Calculated properties

monoclinic hafnium(IV) oxide, Cu–C complex (Cu(i)–C(O)), charge 0, spin 1/2, on the O site with 4 Hf at a mean 2.20 Å, about C1 symmetry, nucleus: Hf with 6 O at 2.04 to 2.25 Å and 1 C at 2.33 Å, 2.33 Å from the atom with the most spin by DD-PBE0 on HSE06 geometries (remark: hardly checked against measurements for such a metal; the isotropic part lacks core polarization) => isotropic ¹⁷⁷Hf hyperfine coupling a 92.1 MHz, axial ¹⁷⁷Hf hyperfine coupling b (A∥ = a + 2b) 13.6 MHz